Na5Sb5P6H2 in Cm, +3% [100]/[010] shear strain by PBE -> mean distance to the closest neighbouring atom 2.475 Å, shortest Na–neighbor distance in the first coordination shell 2.395 Å, d_max from Na to its first coordination shell 3.795 Å
TaW2MoS8 (tantalum tungsten molybdenum sulfide) in Pmm2, [100] axis strained by -3%, remaining dimensions unchanged by r²SCAN+rVV10 -> mean distance to the closest neighbouring atom 2.403 Å, shortest W–neighbor distance in the first coordination shell 2.399 Å, d_max from W to its first coordination shell 2.421 Å
V3Se4 in C2/m, +2% biaxial strain in the (001) plane, other dimensions held by PBEsol -> mean distance to the closest neighbouring atom 2.480 Å, shortest V–neighbor distance in the first coordination shell 2.424 Å, d_max from V to its first coordination shell 2.816 Å
Pt-Ni-Al compound Pt3NiAl4 in R3, [1-100] axis strained by +2%, remaining dimensions unchanged by PBEsol -> mean distance to the closest neighbouring atom 2.522 Å, shortest Pt–neighbor distance in the first coordination shell 2.515 Å, d_max from Pt to its first coordination shell 3.088 Å
NbW3Si4 (niobium tungsten silicide) in Pmm2, using the ZrW3Si4 cell parameters by PBEsol -> mean distance to the closest neighbouring atom 2.570 Å, mean distance d_avg of the 12 nearest atoms from the Nb site 2.841 Å
Ti6AlSiC4 in P-6m2, -3% uniaxial strain along [11-20], other dimensions held by PBE -> mean distance to the closest neighbouring atom 2.195 Å, shortest C–neighbor distance in the first coordination shell 2.054 Å, d_max from C to its first coordination shell 2.202 Å
Ag-Cu-Sn compound Ag3Cu3Sn2 in P-6m2, [1-100] axis strained by +2.4%, remaining dimensions unchanged by r2SCAN -> mean distance to the closest neighbouring atom 2.796 Å, shortest Sn–neighbor distance in the first coordination shell 2.849 Å, d_max from Sn to its first coordination shell 2.975 Å
LaB6 (lanthanum boride) in Pm-3m, under biaxial strain of -3% in the (111) plane, other dimensions fixed by r2SCAN -> mean distance to the closest neighbouring atom 1.813 Å, shortest La–neighbor distance in the first coordination shell 2.961 Å, d_max from La to its first coordination shell 3.054 Å
Ge2Ga2Te5 in P-3m1, using the Ge2Sc2Te5 cell parameters by rev-vdW-DF2 -> mean distance to the closest neighbouring atom 2.860 Å, mean distance d_avg of the 6 nearest atoms from the Ga site 2.946 Å
SnGe2Si2 in Cm, under biaxial strain of +1.5% in the (001) plane, other dimensions fixed by r2SCAN -> mean distance to the closest neighbouring atom 2.451 Å, shortest Ge–neighbor distance in the first coordination shell 2.408 Å, d_max from Ge to its first coordination shell 2.657 Å
ZnSCl in P21/m, on the lattice of HgSCl by PBE+D3(BJ) -> mean distance to the closest neighbouring atom 2.290 Å, mean distance d_avg of the 2 nearest atoms from the Zn site 2.306 Å
W6AlSiC4 in P-6m2, using the Ti6AlSiC4 cell parameters by PBEsol -> mean distance to the closest neighbouring atom 2.220 Å, average W-site bond length (first coordination sphere) 2.146 Å
W2MoReS8 in P-6m2, +3% shear strain between [1-100] and [11-20] by r²SCAN+D3(BJ) -> mean distance to the closest neighbouring atom 2.389 Å, shortest Mo–neighbor distance in the first coordination shell 2.391 Å, d_max from Mo to its first coordination shell 2.415 Å
ZrSnSe3Te, two-dimensional (2D) nanosheet, biaxial strain ε∥ = +3% by PBEsol -> mean distance to the closest neighbouring atom 2.709 Å, thickness excluding van der Waals radii 3.403 Å, shortest Sn–neighbor distance in the first coordination shell 2.745 Å, d_max from Sn to its first coordination shell 3.061 Å
La2O2In2Se3S, two-dimensional (2D) nanosheet, using the La2O2Bi2Se3S cell parameters by PBE -> mean distance to the closest neighbouring atom 2.560 Å, thickness excluding van der Waals radii 11.85 Å, average In-site bond length (first coordination sphere) 2.836 Å
BaYMn2O5 (barium yttrium manganese oxide) in P4/mmm, [001] axis strained by +2.4%, remaining dimensions unchanged by PBEsol (remark: not the ground state) -> mean distance to the closest neighbouring atom 2.107 Å, shortest Mn–neighbor distance in the first coordination shell 1.960 Å, d_max from Mn to its first coordination shell 2.055 Å
NbW2IrO8 (niobium tungsten iridium oxide) in Cmmm, +1.12% [100]/[010] shear strain by PBE -> mean distance to the closest neighbouring atom 1.989 Å, shortest Nb–neighbor distance in the first coordination shell 2.044 Å, d_max from Nb to its first coordination shell 2.052 Å
In2Ga2P3Sb in Amm2, [100] axis strained by -2.4%, remaining dimensions unchanged by PBE -> mean distance to the closest neighbouring atom 2.474 Å, shortest P–neighbor distance in the first coordination shell 2.398 Å, d_max from P to its first coordination shell 2.582 Å
Al-Co compound AlCo in Pm-3m, using the HfCo cell parameters by PBEsol -> mean distance to the closest neighbouring atom 2.692 Å, mean distance d_avg of the 8 nearest atoms from the Al site 2.692 Å
Al2TaNbN4O2 in P1, under biaxial strain of +2% in the (001) plane, other dimensions fixed by PBE -> mean distance to the closest neighbouring atom 1.859 Å, shortest Al–neighbor distance in the first coordination shell 1.790 Å, d_max from Al to its first coordination shell 1.942 Å
HfS2 (hafnium sulfide), two-dimensional (2D) nanosheet, in-plane uniaxial ε = +3%, ⊥ shortest lattice translation, other dimensions kept constant by PBEsol -> mean distance to the closest neighbouring atom 2.537 Å, thickness excluding van der Waals radii 2.850 Å, shortest Hf–neighbor distance in the first coordination shell 2.537 Å, d_max from Hf to its first coordination shell 2.559 Å
Ba3HfSn2O9 (barium hafnium tin oxide) in P4/mmm, using the Ba3HfTi2O9 cell parameters by PBE -> mean distance to the closest neighbouring atom 2.217 Å, mean distance d_avg of the 6 nearest atoms from the Sn site 2.049 Å
K2Ag2SeTe in P4mm, +2.4% uniaxial strain along [001], other dimensions held by PBEsol -> mean distance to the closest neighbouring atom 3.010 Å, shortest Ag–neighbor distance in the first coordination shell 2.806 Å, d_max from Ag to its first coordination shell 2.860 Å
CoNi4Si10 (cobalt nickel silicide) in I4/mmm, under biaxial strain of +1% in the (001) plane, other dimensions fixed by PBE -> mean distance to the closest neighbouring atom 2.350 Å, shortest Si–neighbor distance in the first coordination shell 2.342 Å, d_max from Si to its first coordination shell 2.739 Å